First-principles data

In2SiF6 (P-3m1)
functional: r2SCAN meta-GGA
electron density of states mass: 1.6 m_e
effective density of conduction states at 300 K: 5e+19 per cm³
distance to the next conduction band: 0.37 eV
hole mass: 2.8 m_e
hole density of states mass: 13 m_e
effective density of valence states at 300 K: 1.1e+21 per cm³

La2Rh4AuGe3 (P-4m2)
functional: r2SCAN meta-GGA
permittivity at 633 nm (ε1): -0.22
permittivity at 633 nm (ε2): 18

strontium ye'elimite (Sr4Al6O12(SO4)) (I-43m)
functional: r2SCAN meta-GGA
mean Bader charge (Sr): 1.68 e
mean Bader charge (Al): 2.57 e
mean Bader charge (S): 3.99 e
mean Bader charge (O): -1.63 e

Sr5P4 (Cmce)
functional: r2SCAN+rVV10
gap slope with pressure: -43.7 meV/GPa
theoretical gap slope with log volume: 2.07 eV
theoretical least direct gap slope with log volume: 1.19 eV
hydrostatic bulk modulus: 47.4 GPa

TlSi3BO8 (P-1)
functional: r2SCAN meta-GGA
mean electron effective mass: 2.10 m_e

KInNbCl6 (P-31c)
functional: r2SCAN+rVV10
magnetisation: 0.043 T

AlTiO3 (P1)
functional: r2SCAN+U
gap slope with pressure: -10.8 meV/GPa
theoretical gap slope with log volume: 2.45 eV
theoretical least direct gap slope with log volume: 2.29 eV
log moment slope with log volume: 0.15
hydrostatic bulk modulus: 226 GPa

Hf2CoRu5B2 (P4/mbm)
functional: r2SCAN meta-GGA
states at the Fermi level per eV per atom of its element (Hf 5d): 0.21
states at the Fermi level per eV per atom of its element (Co 3d): 0.38
states at the Fermi level per eV per atom of its element (Ru 4d): 0.53
states at the Fermi level per eV per atom of its element (B 2p): 0.075